Task: estimate the r2SCAN+rVV10 result for the short-circuited RuO2(101)/wz-AlN(0001)/RuO2(101) heterostructure with each electrode terminated by its O plane (8 cation planes thick, rutile RuO2 strained to fit the film, single domain, polarized from bottom to top, with one N moved from the film's outermost layer into the electrode at the top interface, one per 50 Å², neutral cell) (remark: not checked against measurements; an electrode reconstructed).
Answer: net energy of relocating that N atom into the electrode 6.68 eV, defect-induced Bader electron gain of the bottom electrode's own atoms 0.02, Bader electron transfer from the defect to the top electrode atoms 0.32, Bader charge of the shifted N atom -0.20 e and depth of the moved N beyond the electrode's first metal plane 0.91 Å

Q: What does r2SCAN+rVV10 give for a short-circuited metal-insulator-metal stack (metal: Rh(111), insulator: wurtzite Al0.67Sc0.33N(0001)) (8 cation planes thick, ordered alloy with zigzag chains of the rarer cation, fcc Rh strained to fit the film, abrupt single-domain model, polarized from bottom to top, with one N moved from the film's outermost layer into the electrode at the top interface, one per 83 Å², neutral cell) (remark: not checked against measurements)?
A: The net energy of relocating that N atom into the electrode is 2.76 eV, the defect-induced Bader electron gain of the bottom electrode's own atoms is 0.06, the Bader electron transfer from the defect to the top electrode atoms is 0.66, the Bader charge of the shifted N atom is -0.73 e and the depth of the moved N beyond the electrode's first metal plane is 1.29 Å.

Q: What does LDA on r2SCAN+rVV10 geometries give for a short-circuited metal-insulator-metal stack (metal: Mo(110), insulator: wurtzite Al0.67Sc0.33N(0001)) (8 cation planes thick, ordered alloy with zigzag chains of the rarer cation, bcc Mo strained to fit the film, abrupt single-domain model, polarized from bottom to top, with one N moved from the film's outermost layer into the electrode at the bottom interface, one per 83 Å², neutral cell) (remark: not checked against measurements; includes a change in the film far from the defect; includes a slide or shear of the stack)?
A: The net energy of relocating that N atom into the electrode is 1.09 eV.